{"compound": "MFM capacitor at V = 0 (film: Pca21 Hf0.5Zr0.5O2 (001), both electrodes: RuO2 (100) with O termination)", "system": "8 cation planes thick, ordered alloy, rutile RuO2 strained to fit the film, abrupt single-domain model, polarization counted from cubic fluorite, with 1/2 O removed for each outermost cation at its top interface, polarized toward the top interface, polarity named as it started, at the interface that the polarization points away from", "method": "r2SCAN+rVV10", "remark": "not checked against measurements; the film didn't stay uniform, so its phase and any polarization are only the starting ones; the relaxation didn't fully converge; an electrode reconstructed; the film reconstructed here", "areal density of Hf(film)–O(electrode) contacts [per nm²]": 6.3, "shortest distance from a film hafnium atom to an electrode oxygen atom [Å]": 2.05, "mean separation of film Hf and electrode O atoms in contact across the interface [Å]": 2.20, "areal density of Zr(film)–Ru(electrode) contacts [per nm²]": 7.6, "shortest distance from a film zirconium atom to an electrode ruthenium atom [Å]": 2.94, "mean separation of film Zr and electrode Ru atoms in contact across the interface [Å]": 3.29}